DFT results

monoclinic Ga3In2P5 (C2) / GGA-PBEsol / calculated minimum direct band gap 1.222 eV [experiment: Ga0.6In0.4P (alloy, F-43m): optical gap = 1.85 eV (approximate, 3.5-4 nm film made by ion implantation on GaP(111), optical absorption)]
rhombohedral In5NP2As2 (R3m) / PET-MAD-S 1.6 (machine-learned potential) / Hill shear modulus 29.17 GPa / Young's modulus E in the Hill approximation 76.48 GPa / elastic constant C11 108.0 GPa / elastic constant C12 48.23 GPa / elastic constant C13 39.73 GPa / elastic constant C33 136.7 GPa
monoclinic InGa2BP4 (Pm) / GGA-PBEsol / ΔH_f -0.17 eV atom⁻¹
rhombohedral Ga5P2As2Sb (R3m) / PET-OMAD-S (machine-learned potential) / cell volume per atom 22.7 A^3/atom